- RbPoO₂(OH) (No. 2): DFT (r2SCAN) electron density of states mass 1.2 m_e, effective density of conduction states at 300 K 3.2e+19 per cm³, distance to the next conduction band 0.71 eV, hole mass 2.3 m_e, hole density of states mass 3.0 m_e, effective density of valence states at 300 K 1.3e+20 per cm³
- Na₄Y₃ScS₈ (No. 166): DFT (r2SCAN) electron density of states mass 0.82 m_e, effective density of conduction states at 300 K 1.8e+19 per cm³, distance to the next conduction band 0.05 eV, hole mass 0.95 m_e, hole density of states mass 1.9 m_e, effective density of valence states at 300 K 6.6e+19 per cm³
- SrLaMo2O8 (I-4): r2SCAN+U electron density of states mass 5.7 m_e, effective density of conduction states at 300 K 3.4e+20 per cm³, distance to the next conduction band of its spin 0.01 eV, hole density of states mass 20 m_e, effective density of valence states at 300 K 2.2e+21 per cm³, distance to the next valence band of its spin 2.63 eV
- NbV₅(PO₄)₆ (No. 1): r2SCAN+U electron density of states mass 19 m_e, effective density of conduction states at 300 K 2e+21 per cm³, distance to the next conduction band of its spin 0.01 eV, distance to the conduction bottom of the other spin 0.03 eV, hole density of states mass 17 m_e, effective density of valence states at 300 K 1.8e+21 per cm³
- Sc(SO₄)(OH) (No. 15): DFT (r2SCAN) electron density of states mass 2.5 m_e, effective density of conduction states at 300 K 9.8e+19 per cm³, distance to the next conduction band 0.07 eV, hole mass 4.7 m_e, hole density of states mass 11 m_e, effective density of valence states at 300 K 9.4e+20 per cm³
- C10H8N4I4 (P-1): r2SCAN+rVV10 electron density of states mass 7.3 m_e, effective density of conduction states at 300 K 5e+20 per cm³, distance to the next conduction band 0.96 eV, hole mass 4.3 m_e, hole density of states mass 6.7 m_e, effective density of valence states at 300 K 4.4e+20 per cm³
- NaAgTcF₆ (No. 163): DFT (r2SCAN) electron density of states mass 15 m_e, effective density of conduction states at 300 K 1.4e+21 per cm³, distance to the next conduction band of its spin 0.00 eV, hole mass 16 m_e, hole density of states mass 15 m_e, effective density of valence states at 300 K 1.5e+21 per cm³
- AgZnInTe₃ (No. 8): r2SCAN+rVV10 electron density of states mass 0.086 m_e, effective density of conduction states at 300 K 6.3e+17 per cm³, distance to the next conduction band 1.43 eV, hole mass 0.44 m_e, hole density of states mass 1.4 m_e, effective density of valence states at 300 K 4.3e+19 per cm³
- Ca₃Te₂Se (No. 71): r2SCAN+rVV10 electron density of states mass 0.90 m_e, effective density of conduction states at 300 K 2.2e+19 per cm³, distance to the next conduction band 0.48 eV, hole mass 0.46 m_e, hole density of states mass 0.51 m_e, effective density of valence states at 300 K 9.1e+18 per cm³
- SmErIn₂Se₄ (No. 10): r2SCAN+rVV10 electron density of states mass 1.1 m_e, effective density of conduction states at 300 K 3e+19 per cm³, distance to the next conduction band 0.12 eV, hole mass 0.23 m_e, hole density of states mass 0.25 m_e, effective density of valence states at 300 K 3.1e+18 per cm³
- SbOF₃ (No. 74): r2SCAN+rVV10 electron density of states mass 0.57 m_e, effective density of conduction states at 300 K 1.1e+19 per cm³, distance to the next conduction band 2.68 eV, hole mass 3.1 m_e, hole density of states mass 3.0 m_e, effective density of valence states at 300 K 1.3e+20 per cm³
- Rb₂CaPu₃O₁₂ (No. 5): DFT (r2SCAN) electron density of states mass 11 m_e, effective density of conduction states at 300 K 9.7e+20 per cm³, distance to the next conduction band of its spin 0.00 eV, hole mass 11 m_e, hole density of states mass 8.7 m_e, effective density of valence states at 300 K 6.5e+20 per cm³